crystal & system & theory & remark & result \\
\hline
SiO$_{2}$/Si(001) system with nitrogen incorporation & Si atom (bonded to 1 F at 1.60 Å and 3 Si at 2.34 to 2.40 Å; bonded to the added F; 1.4 Å into the Si from the interface) at a Si dangling bond (backed by three Si) with added F (charge 0; 0.6 Å into the Si from the interface) in a stack & HSE06 ΔSCF & atoms' shifts narrowly missed their lab check; one small model of the interface; the frozen core made Si's shifts 12% too large in test molecules & Si 2p chemical shift relative to the same atom in the absence of the defect 0.99 eV \\
nitrided SiO2 on the polar faces of 4H-SiC & Si atom (bonded to 1 H at 1.79 Å and 3 C at 1.84 to 1.85 Å; bonded to the added H; 5.9 Å into the 4H-SiC from the interface at the Si face (0001) of 4H-SiC) at interstitial H (charge +1; 4.5 Å into the 4H-SiC from the interface at the Si face (0001) of 4H-SiC) in a stack & PBEsol ΔSCF on HSE06 geometries & atoms' shifts narrowly missed their lab check; one small model of the interface; the frozen core made Si's shifts 12% too large in test molecules & Si 2p XPS chemical shift from the mean binding energy in the defect-free 4H-SiC interior 0.99 eV; initial-state contribution to the Si 2p core-level shift relative to the mean line position inside defect-free 4H-SiC 1.06 eV; screening contribution to the Si 2p binding-energy shift, referenced to the average peak position inside the 4H-SiC without the defect -0.07 eV \\
Si & Nb in an interstitial position (Nb$_\text{i}$), charge -1, atom: Si with 4 Si at 2.34 to 2.42 Å and 1 Nb at 2.77 Å, 2.8 Å from the defect & PBEsol ΔSCF on r2SCAN geometries & such values missed their lab check; one k-point can split like atoms by about 0.3 eV; the frozen core may make Si's shifts 10 to 20% too large & Si 2p core-level shift relative to the perfect crystal -0.31 eV \\